crystal  space group  case  method  theoretical bandgap [eV]
hafnium niobium chromium nitride (HfNbCrN3)  No. 5  -  DFT-HSE06  0.00
CO2  Pa-3  at 3 GPa  evGW0@PBEsol  11.06
CaCuGe3Pd2Sr  No. 1  uniaxial [001] strain of -1%  PBEsol+DMFT  0.00
lanthanum potassium fluoride (LaKF4)  No. 123  using the LaAgF4 cell parameters  PBEsol+U+D3(BJ)  6.83
Cd2SSn2Te3  No. 99  using the Pb2Sn2STe3 cell parameters  DFT-PBEsol  0.00
yttrium indium sulfide (Y3InS6)  No. 36  uniaxial [100] strain of -2.25%  Hartree-Fock  9.36
Zn2Al3 intermetallic  No. 164  using the Au2Al3 cell parameters  optB86b-vdW  0.00
MgZn6S7  R3m  -  DFT-HSE06  3.44
HfIrSn intermetallic  No. 62  -  DFT-PBEsol  0.00
CFe2LaSi2Y  No. 8  -  r2SCAN+SOC  0.00
NdPd2Sn2 intermetallic  No. 139  uniaxial [100] strain of -3%  DFT-HSE06  0.00
SrTiH4  R-3m  at 6 GPa  DFT-r2SCAN  0.00
tantalum silver telluride (Ta2AgTe4)  No. 156  -  r2SCAN+rVV10  0.00
ScInS3  Cmc21  -  N12-SX  2.72
MgVF6  C2/m  -1% biaxial strain in the (100) plane  HISS  3.68
3R-tantalum carbosulfide  -  (0001) plane strained biaxially by +2%  HSE06+D3(BJ)  0.00
ReMo3O12  Im-3m  -  DFT-r2SCAN  0.00
Nb4S6SeTe  No. 6  -  vdW-DF2  0.00
cesium sodium aluminum iodide (Cs2NaAlI6)  No. 164  -  DFT-PBEsol  1.89
AsBePRb4  No. 8  -  DFT-HSE06  1.45
C6H4N2O  No. 14  under 0.5 GPa pressure  DFT (LDA)  2.46
sodium cadmium tin chloride (Na2CdSnCl6)  No. 146  -  evGW0@r2SCAN  4.84
cadmium mercury zinc telluride (Cd3Hg2ZnTe6)  No. 8  (001) plane strained biaxially by +3%  PBEsol0  1.13
IPSr2  No. 166  using the Sr2AsI cell parameters  DFT-HSE06  2.49